Q: What does HSE06 give for Ni2Cu3 in Immm (+2% biaxial strain in the (100) plane, other dimensions held)?
A: The calculated VBM–CBM gap is 0.0 eV.

Task: estimate the GLLB-SC result for HgCd3Zn4Te8 in R3m.
Answer: calculated VBM–CBM gap 1.0 eV

Q: What does r2SCAN give for TiCo3Ni5 in Imm2 (remark: doubtful)?
A: The calculated VBM–CBM gap is 0.0 eV.

Q: What does evGW@r2SCAN give for CuHg2AlTe4 in Pmn21 (uniaxially strained by -3% along [100], zero transverse strain)?
A: The calculated VBM–CBM gap is 0.7 eV.

Task: estimate the HSE12s result for ScPd2Ga4 in R-3m (uniaxially strained by +2% along [11-20]).
Answer: calculated VBM–CBM gap 0.0 eV

Q: What does HSE06 give for Sc2Y2GaSb5 in R-3m?
A: The calculated VBM–CBM gap is 0.0 eV.

Q: What does HSE06 give for Hf2SnSe6 in C2/m ([010]–[100] shear strain: +5.4%)?
A: The calculated VBM–CBM gap is 0.8 eV.

Task: estimate the HSE06 result for Sc2IrNi2Pt in C2/m.
Answer: calculated VBM–CBM gap 0.0 eV